First-principles data

At the r2SCAN+U level, tetragonal Ag2Co2F7 (I4_1/amd) shows an occupation n_4d per Ag atom of 9.8, a silver 4d band centre (filled states only, Fermi level at zero) of -1.32 eV, an occupation n_3d per Co atom of 7.0, a cobalt 3d band centre (filled states only, Fermi level at zero) of -3.28 eV, an occupation n_2p per F atom of 5.7 and a fluorine 2p band centre (filled states only, Fermi level at zero) of -4.23 eV.
According to r2SCAN+rVV10, monoclinic NaYCl4 (P2/c) has an energy above the ground-state hull of 9 meV per atom, a cohesive energy of 4.30 eV/atom and a crystal density of 2.64 g/cc.
According to r2SCAN+U, triclinic K2Co(SeO4)2·2H2O (P-1) has an elastic constant C45 of 2.0 GPa, an elastic constant C46 of 1.6 GPa and an elastic constant C56 of 6.3 GPa.
At the r2SCAN+U level, monoclinic Ac3Cu2RuO9 (C2/m) shows an average atomic basin volume of copper from Bader analysis of 8.2 Å^3, an average atomic basin volume of actinium from Bader analysis of 20.3 Å^3, an average atomic basin volume of ruthenium from Bader analysis of 9.4 Å^3 and an average atomic basin volume of oxygen from Bader analysis of 11.8 Å^3.